DFT results

Compound & System & Theory & Remark & d_O-N [angstrom] & Highest harmonic frequency from a partial Hessian of the defect atoms only [1/cm] & AIM charge q(O) of that atom [e] & AIM charge q(N) of that atom [e] \\
\hline
nitrogen substituting for oxygen in amorphous InGaZnO4 with a low density of 4.75 g/cm³ & charge +1, as N bonded to an O, with O bonded to Ga at 1.85 Å, and N bonded to Ga at 1.90 Å, In at 2.13 Å, In at 2.34 Å & r2SCAN & a learned potential made the glass & 1.454 & 894 & -0.81 & -0.87 \\